With r2SCAN, we obtain for SrCu5As2 (Immm) a partial DOS of Sr 4d states at EF per eV and Sr atom of 0.32, a partial DOS of Cu 3d states at EF per eV and Cu atom of 0.12, a partial DOS of As 4s states at EF per eV and As atom of 0.026 and a partial DOS of As 4p states at EF per eV and As atom of 0.42.
Calculations on Y2HfPt3Si4 (P-4m2) with r2SCAN yield a partial DOS of Y 4d states at EF per eV and Y atom of 0.40, a partial DOS of Hf 5d states at EF per eV and Hf atom of 0.80, a partial DOS of Pt 5d states at EF per eV and Pt atom of 0.18 and a partial DOS of Si 3p states at EF per eV and Si atom of 0.19.
With r2SCAN, we obtain for Ti4Mn2Ga5 (P2/m) a partial DOS of Ti 3d states at EF per eV and Ti atom of 0.94, a partial DOS of Mn 3d states at EF per eV and Mn atom of 0.40, a partial DOS of Ga 4s states at EF per eV and Ga atom of 0.015 and a partial DOS of Ga 4p states at EF per eV and Ga atom of 0.16.
Calculations on Pd3Ge (Cmcm) with r2SCAN yield a partial DOS of Pd 4d states at EF per eV and Pd atom of 0.34, a partial DOS of Ge 4s states at EF per eV and Ge atom of 0.10 and a partial DOS of Ge 4p states at EF per eV and Ge atom of 0.43.
Calculations on Ba2MgAg3Ga4 (P-4m2) with r2SCAN yield a partial DOS of Ba 5d states at EF per eV and Ba atom of 0.79, a partial DOS of Ag 4d states at EF per eV and Ag atom of 0.081, a partial DOS of Ga 4s states at EF per eV and Ga atom of 0.050 and a partial DOS of Ga 4p states at EF per eV and Ga atom of 0.96.
Calculations on SrCuAlSi2 (I-4m2) with r2SCAN yield a partial DOS of Sr 4d states at EF per eV and Sr atom of 0.17, a partial DOS of Cu 3d states at EF per eV and Cu atom of 0.063, a partial DOS of Al 3p states at EF per eV and Al atom of 0.072 and a partial DOS of Si 3p states at EF per eV and Si atom of 0.16.
With r2SCAN, we obtain for La2AuZn3 (Fmmm) a partial DOS of La 5d states at EF per eV and La atom of 1.22, a partial DOS of La 4f states at EF per eV and La atom of 0.15, a partial DOS of Au 5d states at EF per eV and Au atom of 0.061 and a partial DOS of Zn 3d states at EF per eV and Zn atom of 0.010.
Calculations on Zr6VRh5 (Immm) with r2SCAN yield a partial DOS of Zr 4d states at EF per eV and Zr atom of 0.81, a partial DOS of V 3d states at EF per eV and V atom of 0.72 and a partial DOS of Rh 4d states at EF per eV and Rh atom of 0.56.
Calculations on V4Cr3 (R-3m) with r2SCAN yield a partial DOS of V 3d states at EF per eV and V atom of 0.89 and a partial DOS of Cr 3d states at EF per eV and Cr atom of 0.65.
With r2SCAN, we obtain for Sr4Mg3Rh2 (C2/m) a partial DOS of Sr 4d states at EF per eV and Sr atom of 0.73 and a partial DOS of Rh 4d states at EF per eV and Rh atom of 0.37.
With r2SCAN, we obtain for ordered Mg2.5Zn0.5Ag2 (P4/mmm) a partial DOS of Ag 4d states at EF per eV and Ag atom of 0.024 and a partial DOS of Zn 3d states at EF per eV and Zn atom of 0.004.
Calculations on Ni3Rh13 (Amm2) with r2SCAN yield a partial DOS of Ni 3d states at EF per eV and Ni atom of 1.05 and a partial DOS of Rh 4d states at EF per eV and Rh atom of 1.15.